Within MACE-MPA-0 (machine-learned potential), Ge2 Pd1 Pt1 (P4mm, tetragonal) (initialized in orthorhombic Pmm2) is found to have an energy relative to the P4mm phase of 0.00 meV atom⁻¹.

cubic PbTiO3 (relaxed from Pmmm) was studied in PBE (remark: doubtful: it includes the strain energy of another functional's geometry), where its energy relative to the P4mm phase equals 28.35 meV atom⁻¹.